Formula & System & Functional & Remark & Quadrupole coupling C_Q of ⁷¹Ga [MHz] \\
\hline
amorphous InGaZnO4 of low density (4.75 g/cm³) & Ga atom (bonded to 4 O at 1.83 to 1.88 Å), defect-free, quenched sample 5 & r2SCAN with semicore states & such values missed their lab check; a learned potential made the glass & -22.5 \\